DFT results

With LAK on r²SCAN geometries, we obtain for a Zn atom (bonded to 5 O; to 4 O without the defect; 2.41 Å from the defect) at interstitial H (charge -1; as a hydroxyl; nearest metals Zn at 2.4 Å, Ga at 2.5 Å, In at 2.5 Å, In at 2.8 Å and Ga at 3.2 Å) in low-density a-InGaZnO4 (ρ = 5.53 g/cm³) (remark: such values missed their lab check; a learned potential made the glass; metals trap two of the electrons, and in HSE06 such forms are almost never as stable as charge +1; includes a lasting rearrangement of the glass) a zinc-67 quadrupolar coupling C_Q of -18.2 MHz.

With transition-state theory on HSE06-D3(BJ)//r²SCAN+rVV10, we obtain for tetrakis(ethylmethylamido)hafnium adsorbed on β-Si3N4(0001) surface with OH and NH densities of 6.0 and 6.0 nm⁻², respectively (at a gas pressure of 10 Pa, in a 1.50 nm² simulation cell) (remark: not checked against measurements; the slab has a lower form) a log10(equilibrium coverage) of the molecularly adsorbed species at 250 °C, as a fraction of sites and with reactions neglected of -5.6.

With r²SCAN+rVV10 on r²SCAN geometries, we obtain for interstitially incorporated Sc in amorphous Al2O3 (net charge +2, Fermi energy at midgap, cell average over ground-state sites) (remark: not checked against measurements; a learned potential made the glass; an electronic state is unsure; charge or spin leaves the guest in some cells) a solution energy relative to bulk Sc of -2.56 eV and a solution energy relative to a free Sc atom of -6.75 eV.

With TASK on r²SCAN geometries, we obtain for heavily aluminum-doped Si3Ge (P-4m2) with 12.5% germanium-site substitution (1.5×10²¹ cm⁻³) (ordered alloy, neutral dopants in a periodic supercell, undoped r2SCAN lattice parameters, without SOC) (remark: the same calculation in HSE06 missed its lab check) a rigid-band optical mass of the undoped host at the same hole density of 0.344 m₀ and an unscreened plasmon energy of the undoped host at matched hole density in the rigid-band approximation (RBA) of 2.46 eV.

Calculations on a C atom (bonded to 3 H and C) of intact adsorbed MeCHO on amorphous HfO2 with 6.7 OH per nm² (coverage 0.84 per nm²) with HSE06 ΔSCF on r²SCAN+rVV10 geometries (remark: its lab check passed, but had no case like this; one small patch, and a learned potential made the glass; a bond of the surface opens) yield a C 1s BE (vs. E_vac of the adsorbate-free surface, one-point calibration to experiment) of 289.61 eV.

With r²SCAN, we obtain for a carbon atom occupying a silicon lattice site next to a carbon atom occupying a silicon lattice site in α-quartz SiO2 (charge +1, C1 symmetry, local vibrational mode: the 2nd highest of 5) a proportion of the vibrational mode's kinetic energy carried by the defect C with the larger separation from its closest O of 0.67, a fraction of the mode's kinetic energy on one O atom 1.27 Å from the defect C atom of 0.21, a fraction of the mode's kinetic energy on one O atom 1.28 Å from the defect C atom of 0.07 and a tilt of the mode eigenvector away from the c axis at the defect C lying further from its nearest O neighbour of 56 °.

With PBEsol + dilute-defect thermodynamics, we obtain for HfSi2 (#63) (Si excess of 0.2 at.%) (remark: the same calculation in r2SCAN missed its lab check on diffusion in compounds; a lower path may exist) an effective activation energy for Hf vacancy-mediated diffusion along the a axis at 300 °C (formation + migration) of 5.72 eV, an E_a = E_f + E_m for diffusion along [100] mediated by Si antisite-vacancy pairs at 300 °C, effective value of 4.02 eV, an effective diffusion activation energy parallel to a at 300 °C, divacancy mechanism, including formation and migration terms of 3.83 eV and an effective activation energy for Hf interstitial-mediated diffusion along the a axis at 300 °C (formation + migration) of 8.14 eV.

With RPBE//r²SCAN+rVV10, we obtain for the etch step *Ti + *OH + HF(g) → *Ti-F + H2O(g) (HF turning OH into H2O; once the site has reacted with 1 HF) on clean (101) surface of anatase TiO2 (1.16 nm² surface cell) (remark: not checked against measurements; a better way to the gas may need less; the barrier may be largely the molecule's release from another site) an overall barrier including desorption (largest rise from any state to a later one) of 0.29 eV.

With PBEsol ΔSCF on r²SCAN+rVV10 geometries, we obtain for a surface Ni atom (bonded to 4 Si, and to Mg of the adsorbate; level with the adsorbate-free surface's top heavy atom) beside reacted MgCp2 (split into C5H5Mg (on Ni) and C5H5 (on Ni and Si)) on bare Pnma-NiSi(010) (shortest cell edge along b) (adsorbed at an areal density of 0.89/nm²) (remark: its lab check passed, but had no case like this; the thin slab distorts; the surface is metastable, as it has a lower form; its calibration, in a metal, may not carry over; other products may be lower) a Ni 2p3/2 binding energy (referenced to the Fermi level, calibrated to one measured line) of 853.04 eV.

With r²SCAN, we obtain for wurtzite Al0.75Sc0.25N alloyed with Si at 8.33% of the metal sites and C at 8.33% of the non-metal sites (no applied stress, one SQS realization with cell contents Al32Sc12Si4C4N44) (remark: not checked against measurements) an a-axis length of 3.227 angstrom and a cell length c of 4.991 angstrom.

Calculations on a pair of neutral Al and Rb atoms in vacuum (lowest-energy state found, with respect to the isolated atoms) with scalar-relativistic ωB97M-V (remark: not checked against measurements) yield an interaction energy at a separation of 1.1 Å of 73.96 eV, an interaction energy at a separation of 1.2 Å of 51.84 eV, an interaction energy at a separation of 1.3 Å of 36.24 eV, an interaction energy at a separation of 1.4 Å of 25.41 eV, an interaction energy at a separation of 1.5 Å of 17.97 eV and an interaction energy at a separation of 1.6 Å of 12.85 eV.

Calculations on Cu segregated at the Σ9 (221)[1-10] symmetric tilt grain boundary in fcc Al (solute on the most highly compressed Al site, 0.96 nm² of boundary per solute atom) with r²SCAN (remark: this method missed its lab check) yield a solute segregation energy, referenced to a substitutional site in bulk Al (negative values favour segregation) of 0.01 eV.

With B2GP-PLYP-D3(BJ)//ωB97X-D3(BJ), we obtain for the reaction PH2(SiH3)(g) + e⁻ → PH2(g) + SiH3⁺(g) + 2e⁻ (remark: not checked against measurements) a thermochemical reaction threshold ΔE(0 K) of 10.97 eV.

With RPBE//r²SCAN+rVV10, we obtain for the reaction C5H7O2* + NH3 → Hacac + NH2* at a full inhibitor layer of acetylacetone (enol) (bound by Hacac → C5H7O2* + ½ H2; 2.5 per nm²) on clean Ru(0001) (1.57 nm² supercell) (remark: r2SCAN+rVV10 missed its lab check on layers' densities and losses; a higher saddle may lie on the way) an activation barrier from the adsorbed state of 0.96 eV and a transition-state energy referenced to the reactants at infinite separation of 1.28 eV.

With rev-vdW-DF2//r²SCAN+rVV10, we obtain for the reaction O-H* + SiMe3Cl → O-SiMe3* + HCl (SiMe3Cl = chlorotrimethylsilane) on amorphous Al2O3 with 7.2 OH per nm² (1.11 nm² cell) (remark: not checked against measurements; one patch of a glass that a learned potential made; other bonds change too; the slab has a lower form) an E(adsorbed products) − E(separated reactants) of -0.60 eV, a reaction energy from the separated reactants to the separated products of -0.30 eV and an energy required to desorb the gaseous product of 0.30 eV.

With RPBE//rev-vdW-DF2, we obtain for fluorine adatom on carbon-precovered molybdenum (110) (7.1 × 10¹⁴ C atoms/cm²) (surface cell area 1.12 nm²) (remark: the same calculation in rev-vdW-DF2 missed its lab check on clean surfaces; the surface itself rearranges; the layer has a lower arrangement that the search missed; the search may have missed a lower arrangement of the layer; may include a further rebuilding of the surface) a surface binding energy of the adsorbate, E_b (negative if bound) of -5.24 eV and a change in adsorbate binding energy from the clean surface (positive = weakened, negative = strengthened) of -0.63 eV.